DFT results

At the r2SCAN on r2SCAN+rVV10 geometries level, a surface Si atom (bonded to 2 Ge and Si, and to Mo of the adsorbate; 0.5 Å below the adsorbate-free surface's top heavy atom) beside reacted Mo(CO)6 (split into C5MoO5 (on Ge and Si) and CO (on Si)) on bare Si₀.₅Ge₀.₅(100) slab with surface dimers buckled in a p(2 × 2) pattern (coverage = 0.82/nm2) (remark: one random arrangement of the alloy; other products may be lower) shows a Bader atomic charge q(Si) in the electronic ground state of 0.11 e and a Si Bader charge (core-hole state, incl. hole charge) of -0.79 e. At the r²SCAN level, interstitial N complexed with a S substitutional on C in 4H-carborundum [P6₃mc] (4H, q = -1, C site (4 × Si at 1.88–1.90 Å)) shows a mean Bader charge on 2 Si atoms at 1.7 Å from the defect centre of 2.78 e, a mean Bader charge on 2 Si atoms at 2.7 Å from the defect centre of 2.78 e, a mean Bader charge on 4 C atoms at 2.7 Å from the defect centre of -2.71 e, a Bader charge of one Si atom 2.8 Å from the defect center of 2.73 e, a Bader charge of one Si atom 2.9 Å from the defect center of 2.73 e and a Bader charge of one C atom 3.6 Å from the defect center of -2.71 e.